DFT results

HSE06 predicts that cubic HfFeCoGa (F-43m) has a Poisson's ratio νH in the Hill approximation of 0.218, a polycrystalline P-wave velocity of 5.792 km/s, a speed of sound (shear waves, polycrystal) of 3.479 km/s and a Debye temperature derived from elastic moduli of 484.3 K.